HSE06 on r2SCAN geometries gives an In atom (bonded to 6 O and 1 H; to 6 O without the defect; 2.27 Å from the defect) at interstitial H (charge -1; as H on metal; nearest metals In at 1.9 Å, Zn at 1.9 Å, In at 2.3 Å, Ga at 3.1 Å and In at 3.3 Å) in low-density amorphous structure of InGaZnO$_4$ at 4.75 grams per cubic centimetre (remark: such values missed their lab check, which had only other elements; a learned potential made the glass; usually not the lowest form at this charge; includes a lasting rearrangement of the glass) a C_Q (e²qQ/h) of ¹¹⁵In of -276 MHz.